Simulation summary

[r²SCAN] Be₈Cd₁₅O₂₄Zr (No. 1), (131̄)-oriented surface: γ_surf = 0.8 J/m2